First-principles data

Within HSE06, B4CO4(110) (I-4) (16.1 Å thick) is found to have a surface energy γ of 1.2 J/m^2.
V2Ru2Ga(010) (Cmcm) (10.6 Å thick) was studied in PBEsol, where its surface energy γ equals 3.4 J/m^2.
Within HSE06, RbAgI2(100) (I-4m2) (6.7 Å thick) (remark: doubtful: the cell's symmetry or starting geometry may have kept it from a lower structure) is found to have a surface energy γ of 0.2 J/m^2.
MoCr2(10-10) (P6_3/mmc) (4.1 Å thick) was studied in r2SCAN, where its surface energy γ equals 3.3 J/m^2.
Within GAM, CrPd3Cu3(0001) (P6_3/m) (11.0 Å thick) (remark: not the ground state; doubtful: it includes the strain energy of another functional's geometry) is found to have a surface energy γ of 1.1 J/m^2.
Within r2SCAN, Ti2TaMo2(0001) (R-3m) (9.2 Å thick) is found to have a surface energy γ of 2.5 J/m^2.
Within LDA, CaMg2S3(10-10) (P-3m1) (9.8 Å thick) (remark: doubtful: it includes the strain energy of another functional's geometry) is found to have a surface energy γ of 1.4 J/m^2.
Y2Ni2Ga(100) (Immm) (8.3 Å thick) was studied in r2SCAN, where its surface energy γ equals 1.5 J/m^2.
Experiment gives CeO2 (Fm-3m) a mean surface energy of 1.16 J/m² (surface enthalpy, anhydrous surface, averaged over facets, calorimetry on nanoparticles). The (111) surface of ceria (CeO2) (9.3 Å thick) was studied in MACE-MPA-0 (machine-learned potential), where its surface energy γ equals 0.6 J/m^2.
Within r2SCAN, Mn3N(11-20) (P-6m2) (5.1 Å thick) (remark: doubtful) is found to have a surface energy γ of 1.2 J/m^2.
Within r²SCAN+rVV10+SOC, VWMo2Si8(010) (Cmm2) (7.8 Å thick) is found to have a surface energy γ of 2.7 J/m^2.
The (110) surface of FeRhAl2 (P4/mmm) (4.1 Å film) was studied in BEEF-vdW (remark: doubtful: it includes the strain energy of another functional's geometry), where its surface energy γ equals 1.9 J/m^2.
The (100) surface of U2Fe2Sn (P4/mbm) (10.8 Å film) was studied in LDA (remark: doubtful: it includes the strain energy of another functional's geometry), where its surface energy γ equals 1.9 J/m^2.
In experiments on Al2O3 (phase not stated), the mean surface energy is 0.905 J/m² (face). Within PBEsol, alumina(10-10) (P6_3/mmc) (5.2 Å thick) is found to have a surface energy γ of 1.3 J/m^2.
Within HSE06, TiPd8(001) (I4/mmm) (7.7 Å thick) (remark: doubtful: it includes the strain energy of another functional's geometry) is found to have a surface energy γ of 1.5 J/m^2.
Within MACE-MPA-0 (machine-learned potential), NiCu4Al2(11-20) (R3m) (6.6 Å thick) is found to have a surface energy γ of 1.3 J/m^2.
Within SevenNet-l3i5 (machine-learned potential), NbRhNi2(100) (Pmmn) (8.5 Å thick) is found to have a surface energy γ of 1.6 J/m^2.
Within r2SCAN, the (001) surface of Ta6RhPt5 (Immm) (17.8 Å film) is found to have a surface energy γ of 2.8 J/m^2.
Ag2CuIn4(110) (C2/m) (12.2 Å thick) was studied in HSE12s (remark: doubtful: it includes the strain energy of another functional's geometry), where its surface energy γ equals 0.7 J/m^2.
RbMgCrBr6(11-20) (P312) (6.6 Å thick) was studied in HSE06, where its surface energy γ equals 0.2 J/m^2.
Mg3ZnO4(010) (Cm) (8.2 Å thick) was studied in LDA (remark: doubtful: it includes the strain energy of another functional's geometry), where its surface energy γ equals 1.6 J/m^2.
sodium ozonide(010) (Imm2) (16.2 Å thick) was studied in PBEsol, where its surface energy γ equals 0.5 J/m^2.
Within r2SCAN, Sc4RhPt2Zn(10-10) (R-3m) (5.3 Å thick) is found to have a surface energy γ of 1.5 J/m^2.
Within HSE06, Y2Pt2Sn(100) (P4/mbm) (3.8 Å thick) (remark: doubtful: it includes the strain energy of another functional's geometry) is found to have a surface energy γ of 1.4 J/m^2.